Computed values

According to HSE06, rhombohedral CaAl$_4$As$_4$Se in R3m has a theoretical E$_{gap}$ of 1.9 eV.